Task: estimate the PBEsol result for In2GaAs3 [P63mc].
Answer: calculated VBM–CBM gap 0.00 eV

Q: What does PBE+SOC give for Ga3N2Sb [No. 156] (remark: doubtful: it includes the strain energy of another functional's geometry)?
A: The heat of formation is -0.27 eV/atom.

Q: What does LDA give for Ni2SiO4 [No. 227] (spins alternating (001) planes) (remark: doubtful: it includes the strain energy of another functional's geometry)?
A: The total energy relative to the FM-initialised calculation is 30.10 meV per Ni atom.

Q: What does PBEsol give for BAlAsSb [No. 25] (+1.5% uniaxial strain along [010])?
A: The unit-cell parameter a is 3.773 Å, the lattice parameter b is 3.894 Å, the unit-cell parameter c is 5.629 Å, the density ρ is 4.708 g/cm3, the avg. NN distance r_NN is 2.289 Å and the shortest As nearest-neighbour distance is 2.201 Å.